| Crystal | Case | Functional | Remark | Result |
|---|---|---|---|---|
| near-interfacial V_O defect containing 2 added H atoms, a-La2O3 on a-SiO2 | a-SiO2 side of interface 1, d = 6.0 Å | HSE06 | one site in one model; the passivant doesn't stay bonded at the defect; not checked against measurements | E_bind(2 H) referenced to free atoms, positive for binding, q = +2 for both initial and final states 6.52 eV |
| V_N carrying 2 extra H atoms near the Si3N4 interface with the polar faces of GaN | amorphous Si3N4 on GaN(0001) (Ga face), interface no. 1, 5.1 Å from the interface into the Si3N4 | r²SCAN | one site in one model; includes a wider rearrangement of the stack; the passivant doesn't stay bonded at the defect; not checked against measurements | E_bind(2 H) referenced to free atoms, positive for binding, q = +1 for both initial and final states 5.27 eV; binding energy relative to 2 free H atoms (positive if bound), Fermi level at mid-gap of GaN 5.51 eV; binding energy relative to 2 free H atoms (positive if bound), Fermi level at the CBM of GaN 4.79 eV |
| a Ga vacancy with added 2 H near the interface of amorphous Al2O3 on amorphous InGaZnO4 | 2.2 Å into the amorphous InGaZnO4 from interface 1 | HISS | one site in one model; includes a wider rearrangement of the stack; not checked against measurements | E_bind(2 H) referenced to free atoms, positive for binding, q = +3 for both initial and final states 8.67 eV; E_bind(2 H) referenced to free atoms, positive for binding, q = +2 for both initial and final states 8.57 eV; E_bind(2 H) referenced to free atoms, positive for binding, q = +1 for both initial and final states 8.77 eV; E_bind(2 H) referenced to free atoms, positive for binding, q = 0 for both initial and final states 8.00 eV; −ΔE for the capture of 2 free H atoms, EF at midgap of a-InGaZnO4 8.77 eV |
| As vacancy with 2 added H near the interface of Al2O3 on Ga-terminated GaAs(001) | 1.7 Å below interface 1 on the GaAs side, top Al2O3/cation-terminated GaAs(001) interface | r²SCAN | one site in one model; the defect moves or rebonds away from this site; not checked against measurements | E_bind(2 H) referenced to free atoms, positive for binding, q = -2 for both initial and final states 5.52 eV; E_bind(2 H) referenced to free atoms, positive for binding, q = -3 for both initial and final states 4.84 eV |
| a Si vacancy with added 2 H near the interface of pseudomorphic Si0.5Ge0.5 on Si(001) | 3.4 Å into the Si from interface 1 | HISS | one site in one model; the defect moves or rebonds away from this site; not checked against measurements | E_bind(2 H) referenced to free atoms, positive for binding, q = -1 for both initial and final states 6.36 eV; binding energy relative to 2 free H atoms (positive if bound), Fermi level at mid-gap of Si0.5Ge0.5 6.41 eV |
| C vacancy with added 2 H near the interface of nitrided SiO2 on the polar faces of 4H-SiC | Si-face 4H-SiC(0001)/nitrided SiO2 interface 1, 3.8 Å on the 4H-SiC side | HISS | one site in one model; not checked against measurements | binding energy (positive if bound) relative to 2 free H atoms (Fermi level at mid-gap of 4H-SiC) 4.92 eV; binding energy (positive if bound) relative to 2 free H atoms (Fermi level at the CBM of 4H-SiC) 4.03 eV |